## TaN (space group P-62m), dissolved Zr, rich limits set by the pure elements or spontaneous vacancies, ignoring other compounds
optB86b-vdW on r2SCAN geometries results
remark: the same calculation in r2SCAN missed its lab check; may not be converged with the cell's size; this route is in doubt
Q (V_Ta mechanism, equilibrium, Ta-rich, from the most stable site): 6.55 eV
equilibrium activation energy for diffusion by the Ta vacancy mechanism, relative to its most stable site (N-rich limit): 3.87 eV